Simulation summary

Compound; System; Functional; Remark; Shortest Mo(adsorbate)–Mo(surface) bond length [Å]; Nearest-neighbour Cl_ads–Mo_surf distance [Å]; Nearest-neighbour O_ads–Mo_surf distance [Å]; d_max(Mo-Cl) within the adsorbate [Å]; d_max(Mo-O) within the adsorbate [Å]
MoO2Cl2 adsorbed on Mo(321) precovered with 7.2 CO per nm²; 1.11 nm² cell; rev-vdW-DF2; "the layer rearranges into a higher form than its reference, and a lower one may exist; it may split as it lands"; 2.60; 2.51; 2.00; 2.50; 2.06